The (110) surface of Hf-Zr-Mo-Zn compound HfZrMoZn (space group P4mm) (11.9 Å film) was studied in WC (remark: doubtful: it includes the strain energy of another functional's geometry), where its surface energy equals 2.03 J/m².
The (10-11) surface of Mg-Au-Ag compound Mg3Au2Ag2 (space group R-3m) (11.7 Å film) was studied in MACE-MPA-0 (machine-learned potential) (remark: doubtful), where its surface energy equals 0.89 J/m².